{"formula": "Ti2FeCoAl8", "sg": "I4/mmm", "case": "on the lattice of Mn2FeCoAl8", "xc": "r2SCAN", "density of electronic states g(E) within roughly 0.4 eV on either side of the Fermi level [states/eV per atom]": 0.415, "DOS spin polarization near EF [%]": 14.07, "maximum local spin moment [μ_B]": 1.065}
{"formula": "AlPtRhMn", "sg": "F4̄3m", "xc": "r2SCAN+rVV10", "E_f [eV atom⁻¹]": -0.9}
{"formula": "Zn₂Mg₂Sr₂Si₃Ge", "sg": "C2", "xc": "PBEsol", "bulk modulus [GPa]": 60}
{"formula": "AlRhMo₂", "sg": "Pmmm", "xc": "PBEsol+SOC", "density of electronic states g(E) within roughly 0.2 eV on either side of the Fermi level [states/eV per atom]": 0.584, "average vF [10⁵ m/s]": 4.244}
{"formula": "Pb₂BeMgAs₄", "sg": "I4̄", "xc": "rSCAN", "remark": "doubtful: it includes the strain energy of another functional's geometry", "E_f [eV atom⁻¹]": -0.2}
{"formula": "ZrTl₂Cl₄IBr", "sg": "Cm", "xc": "r2SCAN", "remark": "without LO-TO splitting", "highest optical phonon frequency at Γ [cm⁻¹]": 307}
{"formula": "Ga₂InTeSe₂", "sg": "P3m1", "case": "+3.6% biaxial strain parallel to (0001)", "xc": "r2SCAN+D3(BJ)", "remark": "without LO-TO splitting", "highest optical phonon frequency at Γ [cm⁻¹]": 278}
{"formula": "GaYN₂", "sg": "P2/m", "xc": "r2SCAN", "hole effective mass mh* harmonically averaged over directions [m_0]": 0.420}